Simulation summary

Calculations on LaAg2Zn (space group R-3m) with PET-OMAD-S (machine-learned potential) yield a formation energy of -0.18 eV/atom.

With PBEsol, we obtain for KAgO2 (space group Cmcm) a formation energy of -0.76 eV/atom.

Calculations on Zr2Al2Si2C5 (space group R-3m) with r2SCAN+SOC (remark: doubtful: it includes the strain energy of another functional's geometry) yield a formation energy of -0.44 eV/atom.

Calculations on HgIn2PbI4 (space group C2/m) with PET-OMat-S+D3(BJ) (machine-learned potential) yield a formation energy of -0.68 eV/atom.

With MACE-MPA-0+D3(BJ) (machine-learned potential), we obtain for an ultrathin sheet of Be2H3BO5 (space group P1) (number of layers: 1) a formation energy of -1.99 eV/atom.

With MACE-MPA-0 (machine-learned potential), we obtain for IrNi3CuAl5 (space group P4mm) a formation energy of -0.62 eV/atom.

With r2SCAN+SOC, we obtain for TiNb2C (space group P63/mmc) (remark: doubtful: it includes the strain energy of another functional's geometry) a formation energy of -0.36 eV/atom.

With HSE06, we obtain for Cs2SrMgBr6 (space group Fm-3m) a formation energy of -2.03 eV/atom.

Calculations on Zr2Co2Au (space group P4/mbm) with PBEsol yield a formation energy of -0.46 eV/atom.

With HSE06, we obtain for Pd6Zn2B (space group Fm-3m) (remark: doubtful: it includes the strain energy of another functional's geometry) a formation energy of -0.57 eV/atom.

Calculations on carbon dioxide (space group C2) with WC (remark: doubtful: it includes the strain energy of another functional's geometry) yield a formation energy of -0.95 eV/atom.

With PET-OMat-S (machine-learned potential), we obtain for Ag2Al2SSe3 (space group C2) a formation energy of -0.66 eV/atom.

Calculations on Ti5CuNi2 (space group I4/mmm) with mBEEF yield a formation energy of -0.14 eV/atom.

With rVV10, we obtain for an ultrathin sheet of CaGe2As2 (space group R-3m) (number of layers: 1) a formation energy of -0.32 eV/atom.

Calculations on CaLa2Ag6 (space group P6/mmm) with r2SCAN+SOC (remark: doubtful: it includes the strain energy of another functional's geometry) yield a formation energy of -0.27 eV/atom.

Calculations on an ultrathin sheet of Ga3SeS2 (space group Cm) (number of layers: 1) with rVV10 yield a formation energy of -0.62 eV/atom.

Calculations on ordered Ge0.75Si0.25C (space group Cm) with r2SCAN (remark: doubtful: it includes the strain energy of another functional's geometry) yield a formation energy of 0.67 eV/atom.

With PET-MAD-S 1.6 (machine-learned potential), we obtain for CaPb2Te3 (space group P-3m1) a formation energy of -0.97 eV/atom.

Calculations on V2MoAu (space group P4/mmm) with PET-OMat-S (machine-learned potential) yield a formation energy of -0.04 eV/atom.

With PBEsol, we obtain for ullmannite-type IrBiS a formation energy of -0.31 eV/atom.

With HSE06, we obtain for SrCa2ZnO4 (space group Cmcm) (remark: doubtful: it includes the strain energy of another functional's geometry) a formation energy of -2.57 eV/atom.

With PET-MAD-S 1.6 (machine-learned potential), we obtain for Au3In3BiSb2 (space group P3m1) a formation energy of -0.11 eV/atom.

Calculations on PdPtIn2F12 (space group C2/m) with optB88-vdW (remark: doubtful: it includes the strain energy of another functional's geometry) yield a formation energy of -1.86 eV/atom.

With PBEsol, we obtain for Co3IrAl2Ga2 (space group Pmmm) a formation energy of -0.50 eV/atom.

With rVV10, we obtain for TaV3O10 (space group P-4m2) a formation energy of -2.51 eV/atom.

With PBEsol, we obtain for Ru3Ge (space group P63/mmc) a formation energy of 0.11 eV/atom.

Calculations on AlGa3N2PSb (space group Imm2) with LDA (remark: doubtful: it includes the strain energy of another functional's geometry) yield a formation energy of -0.34 eV/atom.

With HSE06, we obtain for stannite Cu2HgSiTe4 (space group I-42m) a formation energy of -0.24 eV/atom.

Calculations on W2TlInO2Br8 (space group P-1) with BEEF-vdW (remark: doubtful: it includes the strain energy of another functional's geometry) yield a formation energy of -1.03 eV/atom.

With PBEsol, we obtain for CaGe2O5 (space group Pbam) a formation energy of -2.22 eV/atom.

Experiment gives Bi2O3 (monoclinic, P21/c) a formation enthalpy of -574 kJ/mol (298 K). Calculations on bismuth oxide (space group Pbcn) with r2SCAN+D4 (remark: doubtful: it includes the strain energy of another functional's geometry) yield a formation energy of -1.31 eV/atom.

With r2SCAN, we obtain for Pd5NiGeSi2 (space group Amm2) a formation energy of -0.58 eV/atom.